BaGaGeH (space group P3m1), electrons; r²SCAN+SOC (remark: The undoped crystal's own electrons and holes change the coefficient by 10 μV/K or more up to 10¹⁸ per cm³ at 900 K, and the second set's often at heavier doping and lower temperature too. Those values hang on the gap, and on giving electrons and holes the same relaxation time. r2SCAN usually makes a gap too narrow. HSE06 gives these bands a gap of 0.81 eV); maximum S²σ/τ at 300 K for abs(S) ≥ 100 μV/K: 15 ×10¹⁰ W/(m K² s)
tetragonal YAgF4 (space group P4/mmm); DFT-r2SCAN (remark: without LO-TO splitting); maximum zone-center phonon frequency (no LO-TO splitting): 420 1/cm